Simulation summary

Formula & Symmetry & System & Theory & Remark & Result \\
\hline
gas-phase dissociative electron attachment e⁻ + Rh(C5Me5)(CO)2 → Rh(CO)2⁻ + C5Me5 & - & - & B2GP-PLYP-D3(BJ)//ωB97X-D3(BJ) & not checked against measurements & 0 K thermochemical limit for the reaction 1.66 eV \\
amorphous In-Ga-Zn oxide (In:Ga:Zn = 3:1:2) & - & In atom (neighbours O at 2.06, 2.08, 2.08, 2.19 and 2.52 Å; nearest metal In at 3.01 Å; 2.3 Å from the defect) at an O vacancy (charge +2; the missing O was bonded to 1 In and 3 Zn; nearest metals Zn at 2.2 Å, In at 2.3 Å, Zn at 2.5 Å, Zn at 2.5 Å and Zn at 3.4 Å) & HSE06 ΔSCF on r²SCAN geometries & not checked against measurements; a learned potential made the glass; without the cell's charged background, about 0.2 eV higher per unit of positive charge & EB(In 3d) − ⟨EB(In 3d, defect-free film)⟩ 0.79 eV \\
AlZr3 & Pm-3m & C(i) & RPBE + defect scattering theory & not checked against measurements & dilute-limit defect resistivity per at.% 30.6 μΩ cm per at.% \\
the reactant complex of the gas-phase reaction Al(CH3CH(CH3)O)(CH3)2 + Si(OH)3(Si(OH)3) → Al(Si(OH)3)(CH3)2 + Si(OH)3(OCH(CH3)2) & - & singlet; second reactant: a molecular model of an oxygen vacancy, which is an Si-Si bond; surface modeled: silica & ωB97X-D3(BJ) & - & entropy with respect to the infinitely separated reactants (298 K, 1 bar) -214.7 J/(mol K); aluminum–oxygen interatomic distance for the additional bond joining the reactants 1.93 Å; MBO of the extra Al–O bond between the two reactants 0.52; Σq_Hirshfeld (atoms of reactant 1) -0.14 e \\